Computed values

At the rVV10 level, a 2D sheet of 1T'-WTe2 (P2_1/m) (2 layers) shows a cleavage energy of 0.46 J/m².
According to hybrid DFT (HSE06), a (001)-cut slab of Pd4W (about 8 Å thick, with Ni for the outermost Pd) has a work function of 4.58 eV.
At the r2SCAN+rVV10 level, the (100) surface of VNi5 (Cmmm) (7.0 Å film) shows a surface energy of 3.07 J/m².
At the HISS level, a Cu3Ca2O5(100) slab (Cmmm) (5.8 Å film) shows a calculated band gap of 0.00 eV.
According to DFT (r2SCAN), an Au_Ru center (8-fold site) in Zn8Ru3Y3 (C2/m) (1 in 6) has a substitution energy of 0.05 eV.
According to r2SCAN+rVV10, B1 CdO (remark: doubtful: the average over energy may be far from the value at the Fermi level itself, and can even change the other way) has a density of states within about 0.4 eV of the Fermi level of 0.167 states/eV per atom.
At the DFT (r2SCAN) level, the (010) surface of Pb5SnS6 (C2/m) (18.7 Å film) shows an ionization potential of 4.02 eV.
According to DFT (LDA), Ir4SbAs3Te4 (P1) (remark: doubtful: it includes the strain energy of another functional's geometry) has an energy of formation of -0.31 eV per atom.
According to SevenNet-0 (machine-learned potential), a Zr_Hf center in V2TaHfGe2 (P4mm) (1 in 4) has a substitution energy of -0.10 eV.
At the HSEsol level, an AgPdCaSi2(100) slab (I-4m2) (4.2 Å film) (remark: doubtful: it includes the strain energy of another functional's geometry) shows a surface energy of 1.10 J/m².
At the DFT-PBEsol level, As substituting for In in L12 Pt3In (Pm-3m) (1 in 8) shows a substitution energy of 1.12 eV.
According to DFT (r2SCAN), an Al4RuSc5(110) slab (P4/mmm) (4.7 Å film) has a mean distance to the nearest neighbour of 2.831 Å, a distance between the film's outermost nuclei of 3.087 Å and a shortest distance between two atoms of 2.640 Å.
According to r2SCAN+rVV10, SnPbSr2O (P4/mmm) (remark: doubtful: it includes the strain energy of another functional's geometry) has an energy of mixing from Sr3SnO and Pb3SnO in the Pm-3m structure of -78.00 meV/atom.
According to vdW-DF, the (001) surface of Ti4PdS8 (I-4m2) (9.9 Å film) (remark: doubtful) has a work function of 5.38 eV.
According to DFT (r2SCAN), RhCsSe2 (P-3m1) has a volume of 25.8 Å³ per atom.
According to SCAN+rVV10, CrAs2 (Pnn2) has a calculated gap between filled and empty levels of 0.151 eV.
According to PET-OMAD-S (machine-learned potential), a NaRbSe(100) slab (P4/nmm) (7.2 Å film) has a surface energy of 0.37 J/m².
At the DFT (LDA) level, an AuKCl2(100) slab (C2/m) (12.2 Å film) shows a calculated smallest direct gap of 3.660 eV.
At the TM level, a Ta_Ti center in L12 Pd3Ti (Pm-3m) (1 in 8) (remark: doubtful: it includes the strain energy of another functional's geometry) shows a substitution energy of 1.13 eV.
At the HISS level, an Al5Ru6Ti(010) slab (Cmmm) (6.3 Å film) (remark: doubtful: it includes the strain energy of another functional's geometry) shows a surface energy of 2.48 J/m².
At the hybrid DFT (HSE06) level, ZrSn3S4Se4 (C2/m) shows a calculated widest gap near the Fermi level of 0.807 eV and a calculated gap between filled and empty levels of 0.807 eV.
According to SCAN+rVV10, Bi3GaAg3S8 (R-3m) has a density of states within about 0.4 eV of the Fermi level of 0.272 states/eV per atom.
At the r2SCAN+D3(BJ) level, a P_Se center (site 3 of 3) in WSe6ICl6 (P-1) (1 in 12) shows a substitution energy of 0.41 eV.
At the DFT (r2SCAN) level, a V_Ag[0] center (site 2 of 3) in Sn3ZnAg4Sr2 (P-4m2) (30-atom cell, from the pure elements) shows a defect formation energy of 0.75 eV.
According to DFT (LDA), a Ge_Al center in AlCu2Hf (P6_3/mmc) (1 in 8) (remark: doubtful: it includes the strain energy of another functional's geometry) has a substitution energy of 0.10 eV.
According to hybrid DFT (HSE06), a V_Ni[0] center in Cu2Au4Ni (I4/mmm) (28-atom cell) (remark: doubtful: the average over energy may be far from the value at the Fermi level itself, and can even change the other way) has a density of states within about 0.4 eV of the Fermi level of 0.267 states/eV per atom.
According to DFT (r2SCAN), TiK2S3 (C2/c) has a lattice constant a of 11.72 Å, a lattice constant b of 8.337 Å and a lattice constant c of 6.537 Å.
According to HSE12s, a Cu2CsCl2I(100) slab (P2_1/m) (21.2 Å film) has an ionization potential of 5.74 eV.
At the DFT-PBEsol level, Nb2Te3 (C2/m) shows a density of states within about 0.4 eV of the Fermi level of 0.587 states/eV per atom.
At the vdW-DF-C09 level, an In2IrCa(001) slab (Cmcm) (8.0 Å film) (remark: doubtful: it includes the strain energy of another functional's geometry) shows a surface energy of 1.29 J/m².
According to r2SCAN+SOC, a Bi8Pd3Pt(0001) slab (R-3) (7.8 Å film) (remark: doubtful: it includes the strain energy of another functional's geometry) has a surface energy of 0.73 J/m².
According to HSEsol, a 2D sheet of MnAs2F12 (P-1) (1 layer) has a net moment of 0.33 μB per atom.